{"compound": "tetragonal Cs2La2Ti3O10", "space_group": "I4/mmm", "method": "r2SCAN+U+rVV10", "bulk modulus B_0 [GPa]": 87}